DFT-r2SCAN run on iridium germanide Ir3Ge2 (Cmcm) finished: unscreened Drude plasma energy = 3.66 eV, lowest of the three principal unscreened plasma energies = 2.05 eV, lowest-energy plasmon = 22.73 eV, solar absorptivity of the opaque material = 47 %, fraction of daylight transmitted by a 10-nm-thick film = 20 %, hyperbolic bandwidth = 0.25 eV
DFT-r2SCAN run on strontium platinum oxide Sr2Pt2O7 (Fd-3m) finished: unscreened Drude plasma energy = 1.18 eV, solar absorptivity of the opaque material = 72 %, fraction of daylight transmitted by a 10-nm-thick film = 76 %, interband ε2 averaged over 800–2500 nm = 8.5
DFT-r2SCAN run on As1 P3 Se2 Y6 (C2/m) finished: unscreened Drude plasma energy = 4.15 eV, lowest of the three principal unscreened plasma energies = 3.94 eV, lowest-energy plasmon = 1.37 eV, width of the transparency window above the plasmon = 0.20 eV, solar absorptivity of the opaque material = 61 %, fraction of daylight transmitted by a 10-nm-thick film = 61 %
DFT-r2SCAN run on YIrSn2 intermetallic (Cmcm) finished: unscreened Drude plasma energy = 3.56 eV, lowest of the three principal unscreened plasma energies = 3.22 eV, lowest-energy plasmon = 15.62 eV, solar absorptivity of the opaque material = 48 %, fraction of daylight transmitted by a 10-nm-thick film = 26 %, hyperbolic bandwidth = 0.00 eV
DFT-r2SCAN run on C1 P1 Ti1 V1 (P63mc) finished: unscreened Drude plasma energy = 2.38 eV, lowest of the three principal unscreened plasma energies = 2.30 eV, lowest-energy plasmon = 21.74 eV, solar absorptivity of the opaque material = 45 %, fraction of daylight transmitted by a 10-nm-thick film = 24 %, hyperbolic bandwidth = 0.00 eV
DFT-r2SCAN run on Ca2NiCu3Sn4 intermetallic (P-4m2) finished: unscreened Drude plasma energy = 5.37 eV, lowest of the three principal unscreened plasma energies = 3.52 eV, lowest-energy plasmon = 12.98 eV, −ε′/ε″ (633 nm) = 0.73, solar absorptivity of the opaque material = 36 %, fraction of daylight transmitted by a 10-nm-thick film = 41 %
DFT-r2SCAN run on SrYPd4 intermetallic (F-43m) finished: unscreened Drude plasma energy = 3.86 eV, lowest-energy plasmon = 8.37 eV, −ε′/ε″ (633 nm) = 0.42, solar absorptivity of the opaque material = 41 %, fraction of daylight transmitted by a 10-nm-thick film = 28 %, interband ε2 averaged over 800–2500 nm = 33
DFT-r2SCAN run on MgCu2Au8 intermetallic (C2/m) finished: unscreened Drude plasma energy = 7.25 eV, lowest of the three principal unscreened plasma energies = 6.97 eV, −ε′/ε″ (633 nm) = 1.8, solar absorptivity of the opaque material = 22 %, fraction of daylight transmitted by a 10-nm-thick film = 45 %, hyperbolic bandwidth = 0.00 eV
DFT-r2SCAN run on TaNbAl6 (P4/mmm) finished: unscreened Drude plasma energy = 1.76 eV, lowest of the three principal unscreened plasma energies = 1.68 eV, lowest-energy plasmon = 18.13 eV, solar absorptivity of the opaque material = 48 %, fraction of daylight transmitted by a 10-nm-thick film = 16 %, hyperbolic bandwidth = 0.00 eV
DFT-r2SCAN run on Sc5IrZn4 intermetallic (P4/mmm) finished: unscreened Drude plasma energy = 4.53 eV, lowest of the three principal unscreened plasma energies = 4.01 eV, lowest-energy plasmon = 13.33 eV, −ε′/ε″ (633 nm) = 0.06, solar absorptivity of the opaque material = 47 %, fraction of daylight transmitted by a 10-nm-thick film = 32 %
DFT-r2SCAN run on LaPd2Pt3 (P6/mmm) finished: unscreened Drude plasma energy = 4.69 eV, lowest of the three principal unscreened plasma energies = 4.40 eV, lowest-energy plasmon = 6.65 eV, −ε′/ε″ (633 nm) = 0.29, solar absorptivity of the opaque material = 37 %, fraction of daylight transmitted by a 10-nm-thick film = 19 %
DFT-r2SCAN run on ScPt6Ga intermetallic (P4/mmm) finished: unscreened Drude plasma energy = 4.62 eV, lowest-energy plasmon = 21.11 eV, solar absorptivity of the opaque material = 42 %, fraction of daylight transmitted by a 10-nm-thick film = 15 %, hyperbolic bandwidth = 0.00 eV, interband ε2 averaged over 800–2500 nm = 28
DFT-r2SCAN run on SrCu2In5 intermetallic (Immm) finished: unscreened Drude plasma energy = 4.99 eV, lowest of the three principal unscreened plasma energies = 4.33 eV, lowest-energy plasmon = 11.42 eV, −ε′/ε″ (633 nm) = 0.64, solar absorptivity of the opaque material = 30 %, fraction of daylight transmitted by a 10-nm-thick film = 16 %
DFT-r2SCAN run on Mg3ZrRh4 intermetallic (R-3m) finished: unscreened Drude plasma energy = 5.09 eV, lowest of the three principal unscreened plasma energies = 4.81 eV, lowest-energy plasmon = 15.14 eV, −ε′/ε″ (633 nm) = 0.24, solar absorptivity of the opaque material = 41 %, fraction of daylight transmitted by a 10-nm-thick film = 27 %
DFT-r2SCAN run on MAX-phase V2GaC finished: unscreened Drude plasma energy = 3.98 eV, lowest of the three principal unscreened plasma energies = 2.77 eV, lowest-energy plasmon = 14.52 eV, solar absorptivity of the opaque material = 48 %, fraction of daylight transmitted by a 10-nm-thick film = 20 %, hyperbolic bandwidth = 0.00 eV
DFT-r2SCAN run on ZrRh4Zn3 intermetallic (R-3m) finished: unscreened Drude plasma energy = 4.58 eV, lowest of the three principal unscreened plasma energies = 4.18 eV, lowest-energy plasmon = 14.51 eV, solar absorptivity of the opaque material = 44 %, fraction of daylight transmitted by a 10-nm-thick film = 24 %, hyperbolic bandwidth = 0.00 eV